Simulation summary

Compound; Space group; Case; Functional; Result; experiment
fluorite-type platinum dialuminide; Fm-3m; at the lattice parameters of PtGa₂; WC; "density of electronic states g(E) within roughly 0.2 eV on either side of the Fermi level 0.397 states/eV per atom; mean magnitude of the group velocity on the Fermi surface 9.946 10⁵ m/s"; -
TiScO3; R3c; -; MACE-MPA-0 (machine-learned potential); incompressibility 184 GPa; -
InBAsSb; P3m1; -; PBE+D3; incompressibility 66 GPa; -
ordered Mg₀.₅Hg₀.₅Cl₂; P-4m2; -; PET-OMat-S+D3(BJ) (machine-learned potential); volume per atom 27 Å³ per atom; -
wurtzite aluminum nitride; P6₃mc; -; DFT (PBE); "ρ_calc 3.201 g/cm³; mean distance to the closest neighbouring atom 1.902 angstrom; length of lattice vector a 3.129 angstrom; c 5.016 angstrom; average N-site bond length (4 nearest neighbors) 1.905 angstrom"; density 3.25 g/cm³ (wurtzite, 300 K), a = 3.11, c = 4.979 Å (hexagonal)
TiSnS2Se2; P3m1; on the lattice of HfSnS2Se2; GW (G0W0 from PBE); theoretical Eg^dir 1.261 eV; -
manganic phosphate; Cmcm; +2% equibiaxial strain in (001); SevenNet-0 (machine-learned potential); volume per atom 12 Å³ per atom; -
Pb3ZrTi2O9; P4mm; +0.75% biaxial strain in the (001) plane; DFT (PBE); "hole effective mass mh* harmonically averaged over directions 0.592 mₑ; ΔE vs. the undeformed cell 0.614 meV/atom; mean biaxial stress (tension positive) 0.625 GPa"; -
ordered Ga₀.₅Al₀.₅N; Cm; Cm configuration, 44% heteroatomic pairs; DFT (PBE); formation energy from the elements -0.9 eV per atom; -
Sc2ZrAs2Se2; Pmmm; +3% biaxial strain in the (010) plane; PET-OMat-S (machine-learned potential); volume per atom 24 Å³ per atom; -
disilicon dinitride oxide; Imm2; -; DFT (PBEsol); CBM effective mass 0.50 mₑ; -
ScInN2; P3m1; +3.6% biaxial strain in the (0001) plane, other dimensions held; DFT-LDA; "ΔE vs. the undeformed cell 38.39 meV/atom; mean biaxial stress (tension positive) 11.53 GPa"; -